First-principles data

BaSrCuAsO [Pm, No. 6], ordered, space group Pm, 64% unlike pairs | r²SCAN (remark: doubtful: a label or description may not fit the structure that was computed) | total energy with respect to the Pm configuration with 57% unlike-atom pairs: 6.427 meV/atom